Calculated properties

| Formula | Symmetry | Case | Method | Remark | Result |
|---|---|---|---|---|---|
| KRbSe2O8F2 | P1 | ε_biax = -2% in the (010) plane | HSEsol | - | calculated band gap 5.18 eV |
| HfAuAg4 | F-43m | lattice fixed to that of HfAuCu4 | r²SCAN | - | density of states within about 0.2 eV of the Fermi energy 0.543 states/eV per atom |
| InAl2 | P-3m1 | ε_biax = -3% in the (0001) plane | WC | without LO-TO splitting | maximum zone-center phonon frequency (no LO-TO splitting) 254 1/cm |
| HfZr3P4 | P-3m1 | - | r²SCAN | - | volume 18.5 Å³/atom |